Computed values

reaction MoO2(acac)2(g) + 1/6 O3(g) → Mo(s) + 7/2 CH3CHO(g) + 3 CO(g), acac: acetylacetonate
functional: RPBE//rev-vdW-DF2
remark: this method missed its lab check, putting depositions too far uphill
electronic energy change of the reaction, ΔE: 3.93 eV
Δ_rG at 200 °C, p_i = 1 bar for every gas: -0.78 eV
Δ_rG at 300 °C, p_i = 1 bar for every gas: -1.67 eV
Δ_rG at 400 °C, p_i = 1 bar for every gas: -2.54 eV

amorphous oxide of In and Ga in the atomic ratio 1:2, In atom (with a share of the trapped electrons; neighbours O at 2.11, 2.17, 2.19, 2.24 and 2.27 Å; nearest metal In at 2.75 Å; 6.0 Å from the defect) at an O vacancy holding one H (charge -1; as H on metal; the missing O was bonded to 4 Ga; nearest metals Ga at 1.7 Å, Ga at 2.0 Å, Ga at 2.2 Å, Ga at 2.2 Å and Ga at 3.3 Å)
functional: DFT-r2SCAN
remark: a learned potential made the glass; it may ionize in a larger cell; metals trap two of the electrons, and in HSE06 such forms are almost never as stable as charge +1
sphere-projected s population difference for the same atom (defective minus defect-free): 0.06